The reaction O-H* + TiCl4 → O-TiCl3* + HCl at a full inhibitor layer of bis(dimethylamino)dimethylsilane (bound by SiMe2(NMe2)2 + H* → SiC4H12N* + C2H7N; 2.1 per nm²), less one molecule per cell, on amorphous SiO2 with 4.1 OH per nm² (1.45 nm² cell, gas at 10 Pa) was studied in transition-state theory on HSE06-D3(BJ)//r2SCAN+rVV10 (remark: not checked against measurements; a higher saddle may lie on the way; an unconfirmed saddle; one patch of a glass that a learned potential made; the reference layer relaxed to a lower form; the slab has a lower form; with estimated vibrations), where its Arrhenius activation energy of the reaction from the adsorbed state (250 °C) equals 0.56 eV, its log10 of the rate constant of the reaction from the adsorbed state in s⁻¹ (250 °C) equals 7.6, its log10 of the reverse rate constant in s⁻¹ (250 °C) equals 11.2 and its log10 of the reaction probability per collision (250 °C) equals -3.6.

The reaction N-H* + WF6 → N-WF5* + HF at a full inhibitor layer of acetic acid (bound by AcOH + NH2* → C2H3O2* + NH3; 4.3 per nm²), less one molecule per cell, on amorphous Si3N4 with 4.3 NH2 and 4.3 NH per nm² (1.16 nm² cell, gas at 10 Pa) was studied in transition-state theory on HSE06-D3(BJ)//r2SCAN+rVV10 (remark: not checked against measurements; its edge-sharing tetrahedra may be unusually reactive; one patch of a glass that a learned potential made; the slab has a lower form; with estimated vibrations), where its Arrhenius activation energy of the reaction from the adsorbed state (400 °C) equals 1.22 eV, its log10 of the rate constant of the reaction from the adsorbed state in s⁻¹ (400 °C) equals 4.1, its log10 of the reverse rate constant in s⁻¹ (400 °C) equals 1.0, its Arrhenius activation energy of desorption of the gaseous product (400 °C) equals 0.48 eV, its log10 of the rate constant of desorption of the gaseous product in s⁻¹ (400 °C) equals 11.7 and its log10 of the reaction probability per collision (400 °C) equals -8.2.